Calculated properties

Al4Cu2Ir2Ru (space group C2), substitutional Co impurity at the Ru site (Co_Ru), 1 in 4
functional: r2SCAN
substitution energy: -0.4 eV

ZrPdAs (space group P31m), neutral Pd-on-Zr antisite, 27-atom cell
functional: r2SCAN
mean outward shift of the defect site's first shell of neighbours: 0.010 Å
largest shift of a host atom: 0.072 Å

Zr2Sn2S3Se5 (space group P3m1), Te substituting for Se (site 2 of 5), 1 in 20
functional: PET-OMat-S (machine-learned potential)
remark: doubtful: it includes the strain energy of another functional's geometry
substitution energy: 0.7 eV

Mg2CdZnSe4 (space group P3m1), (11-20) surface, 10.4 Å film
functional: mBEEF
electron affinity: 3.7 eV

MoWGeSi3 (space group P4mm), neutral antisite Mo on the W sublattice (Mo_W), 24-atom cell, from the pure elements
functional: SCAN
remark: doubtful: it includes the strain energy of another functional's geometry
defect formation energy: -0.6 eV

Be4B (space group P4/nmm), substitutional Zn impurity at the Be site (Zn_Be) (11-fold site), 12.5% Zn
functional: WC
density of states within about 0.4 eV of the Fermi level: 0.104 states/eV per atom

Cu3Au2 (space group Immm)
functional: PBEsol
elastic Debye temperature: 215.4 K

UBi2O6 (space group P-3m1), (10-10) surface, 10.0 Å film
functional: HSE06
surface energy: 0.7 J/m2

beta-CdAg2I4 (space group I-42m), (101) face, 22.7 Å film
functional: HSE06
electron affinity: 3.7 eV

ullmannite-type IrSbSe (space group P213), (001) face, 6.2 Å film
functional: TASK
computed smallest direct gap: 0.702 eV

BaCuBiSe3 (space group P21/m), (010) surface, 10.4 Å film
functional: r2SCAN+SOC
electron affinity: 3.7 eV

Y2Pd4Ga3Ge (space group P-4m2), neutral Pd-on-Ga antisite (5-fold site), 30-atom cell, from the pure elements
functional: PBEsol
defect formation energy: 1.2 eV

Cd4S3Te (space group Cm), (010) face, 10.6 Å film
functional: HSE06
electron affinity: 3.9 eV

FeBeSi (space group I4mm)
functional: PBEsol+DMFT
largest lasting moment of a d shell in the paramagnet: 0.064 μB
largest instantaneous moment of a d shell: 1.534 μB

Ti2NAs (space group R3m), neutral As vacancy, 28-atom cell, from the pure elements
functional: HSE06
remark: doubtful: it includes the strain energy of another functional's geometry
defect formation energy: 2.5 eV

Y2Ni2Cu3 (space group C2/m), (100) surface, 4.4 Å film
functional: HISS
work function: 2.9 eV

AlGaZn2Ca, (100)-oriented slab, about 10 Å thick ({100} on the underlying tetragonal axes)
functional: HSE06
computed band gap: 0.0 eV

UB2O6, substitutional Si impurity at the B site (Si_B) in a sheet, 1 in 6
functional: r2SCAN
remark: doubtful: the cell isn't fully relaxed
net spin moment of the cell: 1 μB
largest spin moment on one atom: 0.278 μB

Al3Yb, (311)-oriented slab, about 8 Å thick, with Ga for the outermost Al
functional: HSE06
density of states within about 0.2 eV of the Fermi level: 0.377 states/eV per atom

alpha-SrSiO3 (space group C2/c)
functional: MACE-MPA-0+D3(BJ) (machine-learned potential)
energy of formation: -3.3 eV/atom
lab value: formation enthalpy -1601 kJ/mol (298 K)

Zn2RuY (space group I4/mmm), neutral Ru-site vacancy (V_Ru), 32-atom cell, from the pure elements
functional: MACE-MPA-0 (machine-learned potential)
defect formation energy: 0.8 eV

ZrSi2C3 (space group Pmm2), neutral Zr interstitial (Zr_i), 24-atom cell, from the pure elements
functional: HSE06
remark: doubtful: it includes the strain energy of another functional's geometry
defect formation energy: 1.9 eV

Cd2RaP2 (space group P-3m1), (11-20) face, 8.8 Å film
functional: N12-SX
computed band gap: 1.3 eV

Al2Ru (space group Fddd), substitutional Ti impurity at the Ru site (Ti_Ru), 1 in 8
functional: LDA
remark: doubtful: it includes the strain energy of another functional's geometry
substitution energy: 2.7 eV

Al4Cu3Ti7 (space group P4mm), substitutional Sn impurity at the Al site (Sn_Al) (site 2 of 4), 25% Sn
functional: r2SCAN
lattice constant a: 2.861 Å
lattice constant c: 26.76 Å
mean distance from the doped site to its 12 nearest neighbours: 2.951 Å
change in volume per atom: 3.222 %

SiSn (space group P63mc), (11-20) face, 4.2 Å film, hydrogen-capped
functional: r2SCAN+rVV10
ionization energy: 5.6 eV

CoZr2S4 (space group Cm), (010) face, 5.4 Å film
functional: r2SCAN
remark: doubtful
surface energy: 0.9 J/m2

InSiO3 (space group P-31m)
functional: PBEsol
energy of formation: -2.2 eV/atom

Zn5Mg2S7 (space group R3m)
functional: M05-2X
computed widest gap near the Fermi level: 5.877 eV
computed gap between filled and empty levels: 5.877 eV

PdMnSrAs2 (space group I-4m2)
functional: PBEsol
bulk modulus: 66 GPa

InNb2Ti2, (010)-oriented slab, about 11 Å thick (on the ordered crystal's own axes), with Al for the outermost In
functional: r2SCAN
remark: doubtful
spin polarisation near the Fermi level: 3.93 %
largest spin moment on one atom: 1.291 μB

Nb2W3Mo4 (space group P-3m1), (10-10) surface, 7.7 Å film
functional: PBEsol
density of states within about 0.2 eV of the Fermi level: 0.847 states/eV per atom